Calculated properties

HoNiSi2 (space group Cmcm)
functional: r²SCAN
C11: 202 GPa
C12: 99.3 GPa
C13: 70.9 GPa
C22: 215 GPa
C23: 115 GPa
C33: 235 GPa

Ag₂NiPdO₄ (space group P2/m, No. 10)
functional: r²SCAN+U
C44: 12.8 GPa
C55: 13.1 GPa
C66: 58.0 GPa
C15: 0.0 GPa
C25: -2.3 GPa
C35: -3.8 GPa

Sc₂ZrGa₆ (space group P6/mmm, No. 191)
functional: r²SCAN
C11: 192 GPa
C12: 58.0 GPa
C13: 78.7 GPa
C33: 102 GPa
C44: 81.9 GPa

MgMo2O7 (space group P21/c)
functional: r²SCAN
C11: 119 GPa
C12: 45.9 GPa
C13: 6.2 GPa
C22: 88.8 GPa
C23: 6.0 GPa
C33: 33.1 GPa

Na2(SH)I (space group P21/m)
functional: r²SCAN
C44: 10.4 GPa
C55: 12.1 GPa
C66: 10.7 GPa
C15: -1.9 GPa
C25: 0.2 GPa
C35: 0.4 GPa

Sc₆BiSb₂As₃ (space group C2/m, No. 12)
functional: r²SCAN
C11: 169 GPa
C12: 35.2 GPa
C13: 35.2 GPa
C22: 136 GPa
C23: 65.8 GPa
C33: 138 GPa

Ti₂CuB₂ (space group Cmmm, No. 65)
functional: r²SCAN
C44: 162 GPa
C55: 217 GPa
C66: 134 GPa

La₅Zn₄Sn (space group P4/mmm, No. 123)
functional: r²SCAN
C11: 69.1 GPa
C12: 38.7 GPa
C13: 39.9 GPa
C33: 73.7 GPa
C44: 34.3 GPa
C66: 32.9 GPa

Ni₄PdSe₈ (space group C2/m, No. 12)
functional: r²SCAN
C44: 40.8 GPa
C55: 18.1 GPa
C66: 18.7 GPa
C15: -1.3 GPa
C25: -3.3 GPa
C35: 3.4 GPa

Ca₂Ge₂Si (space group C2/m, No. 12)
functional: r²SCAN
C44: 45.6 GPa
C55: 33.8 GPa
C66: 30.1 GPa
C15: -14.1 GPa
C25: 4.2 GPa
C35: -11.6 GPa

LaZrAs (space group P4/nmm, No. 129)
functional: r²SCAN+rVV10
C11: 133 GPa
C12: 81.3 GPa
C13: 45.0 GPa
C33: 118 GPa
C44: 47.9 GPa
C66: 68.6 GPa

MnNi9Cu2 (space group P4/mmm)
functional: r²SCAN
C11: 267 GPa
C12: 168 GPa
C13: 164 GPa
C33: 267 GPa
C44: 132 GPa
C66: 133 GPa

Ca13Mg2 (space group P-1)
functional: r²SCAN
C44: 17.3 GPa
C55: 12.1 GPa
C66: 11.0 GPa
C14: -0.5 GPa
C15: 7.0 GPa
C16: -1.3 GPa

NdAuSn (space group P63mc)
functional: r²SCAN
C11: 150 GPa
C12: 73.4 GPa
C13: 51.5 GPa
C33: 104 GPa
C44: 54.2 GPa

Mg₆In₅ (space group Cmmm, No. 65)
functional: r²SCAN
C11: 62.7 GPa
C12: 25.9 GPa
C13: 34.0 GPa
C22: 66.3 GPa
C23: 34.7 GPa
C33: 61.5 GPa

ScPd₂Al₃ (space group P6/mmm, No. 191)
functional: r²SCAN
C11: 209 GPa
C12: 75.7 GPa
C13: 76.4 GPa
C33: 289 GPa
C44: 72.1 GPa

Pt₅Te₄ (space group P2₁/c, No. 14)
functional: r²SCAN
C11: 185 GPa
C12: 114 GPa
C13: 84.5 GPa
C22: 146 GPa
C23: 104 GPa
C33: 182 GPa

Zr4C2SbS (space group P-6m2)
functional: r²SCAN
C11: 228 GPa
C12: 118 GPa
C13: 109 GPa
C33: 273 GPa
C44: 118 GPa

Zn₃InGaO₆ (space group R3m, No. 160)
functional: r²SCAN
C11: 244 GPa
C12: 140 GPa
C13: 118 GPa
C33: 265 GPa
C44: 49.4 GPa
C14: -4.8 GPa

Al2Si2O7 (space group C2/m)
functional: r²SCAN
C11: 244 GPa
C12: 161 GPa
C13: 146 GPa
C22: 334 GPa
C23: 155 GPa
C33: 398 GPa

CaSc₃Ga₄ (space group P4/mmm, No. 123)
functional: r²SCAN
C11: 144 GPa
C12: 7.6 GPa
C13: 61.0 GPa
C33: 92.9 GPa
C44: 66.6 GPa
C66: 14.1 GPa

Ba₃In₂(PO₄)₄ (space group P2₁/c, No. 14)
functional: r²SCAN
C44: 28.5 GPa
C55: 45.0 GPa
C66: 57.0 GPa
C15: 3.5 GPa
C25: 8.0 GPa
C35: 0.8 GPa

C₇H₇CaNO₆ (space group C2/c, No. 15)
functional: r²SCAN+rVV10
C44: 4.3 GPa
C55: 4.2 GPa
C66: 14.7 GPa
C15: -0.9 GPa
C25: 0.4 GPa
C35: 2.3 GPa

Sr₂Mn(BO₃)₂ (space group C2/m, No. 12)
functional: r²SCAN+U
C46: 9.7 GPa